First-principles data

Calculations on Rb2LiCrI6 [P-3m1] (-1.5% biaxial strain in the (0001) plane) with hybrid DFT (HSE06) yield a calculated band gap of 1.86 eV.